Simulation summary

r2SCAN+rVV10 run on R-3m RbErO2(0001) on P4mm BaTiO3(100), fit 2 finished: ideal work of separation = 0.435 J/m^2, closest atomic contact across the interface = 3.08 angstrom, interface dipole potential = -2.87 eV
r2SCAN+rVV10 run on orthorhombic BaMgF4(010) grown on tetragonal SnO2(100) finished: ideal work of separation = 0.392 J/m^2, closest atomic contact across the interface = 2.26 angstrom, interface dipole potential = -0.792 eV
r2SCAN+rVV10 run on trigonal Ta2C(0001) grown on cubic HfW2(111) finished: ideal work of separation = 6.85 J/m^2, closest atomic contact across the interface = 2.81 angstrom, contact potential difference V_CPD = -0.0643 eV
r2SCAN+rVV10 run on bilayer BiI3 finished: W_sep = 0.184 J/m^2, shear stiffness = 9.22 GPa/nm, interlayer gap between outermost atomic planes = 3.37 angstrom
r2SCAN+rVV10 run on cubic TiW(111) [bcc (111)] grown on hexagonal SrAgP(0001) (remark: this method failed a lab check: work of separation) finished: ideal work of separation = 3.50 J/m^2
r2SCAN+rVV10 run on Fm-3m Ni(110) on Pbcn CaB2O4(001) (remark: this method failed a lab check: work of separation) finished: ideal work of separation = 0.897 J/m^2
r2SCAN+rVV10 run on Cmcm ZrSi2(010) on P21 HfZrO4(001) [ferroelectric hafnia (100)] (remark: this method failed a lab check: work of separation) finished: ideal work of separation = 2.73 J/m^2
r2SCAN+rVV10 run on cubic Yb(110) grown on tetragonal CdZnTe2(100) [zincblende (110)] (remark: this method failed a lab check: work of separation) finished: ideal work of separation = 1.97 J/m^2